DFT results

Task: estimate the r2SCAN result for Mg3Zn4O7 (C2/m, no. 12).
Answer: a-axis lattice constant 13.06 Å, cell parameter along the b axis 3.004 Å and unit cell dimension c 7.338 Å

Q: What does HSE06 give for Al4PAs2Sb (I-42m)?
A: The a-axis lattice constant is 5.754 Å, the unit cell dimension c is 11.46 Å, the calculated density is 3.593 g/cm³, the mean distance to the closest neighbouring atom is 2.438 Å and the min. internuclear distance is 2.385 Å.

Task: estimate the HSE06 result for the Cd_Zn defect in Ag2ZnSiS4 (Pc, no. 7) (1 in 4).
Answer: a-axis lattice constant 6.481 Å, cell parameter along the b axis 6.661 Å, unit cell dimension c 10.24 Å, average nearest-neighbor distance at the 4-coordinate dopant site 2.523 Å and relative change in mean atomic volume 1.662 %

Q: What does r2SCAN give for CaNi4Si2 (P42/mnm)?
A: The a-axis lattice constant is 7.166 Å, the unit cell dimension c is 3.604 Å, the calculated density is 5.940 g/cm³, the mean distance to the closest neighbouring atom is 2.379 Å and the min. internuclear distance is 2.313 Å.

Q: What does r2SCAN give for BaCu2Al (P63/mmc, no. 194)?
A: The a-axis lattice constant is 4.307 Å, the unit cell dimension c is 11.43 Å, the calculated density is 5.269 g/cm³, the mean distance to the closest neighbouring atom is 2.669 Å and the min. internuclear distance is 2.505 Å.

Task: estimate the r2SCAN result for Li substituting for Ni (site 1 of 2) in La4Ni3O8 (I4/mmm) (1 in 6).
Answer: a-axis lattice constant 3.958 Å, unit cell dimension c 26.13 Å, average nearest-neighbor distance at the 4-coordinate dopant site 2.061 Å and relative change in mean atomic volume 0.686 %

Task: estimate the r2SCAN result for ZrPd6Au2 (C2/m).
Answer: a-axis lattice constant 8.888 Å, cell parameter along the b axis 4.067 Å and unit cell dimension c 8.378 Å

Task: estimate the HSE06 result for ordered Mg0.4Cd0.6S0.8Se0.2 (Imm2, no. 44).
Answer: a-axis lattice constant 4.142 Å, cell parameter along the b axis 4.148 Å, unit cell dimension c 29.11 Å, calculated density 3.938 g/cm³, mean distance to the closest neighbouring atom 2.508 Å and min. internuclear distance 2.462 Å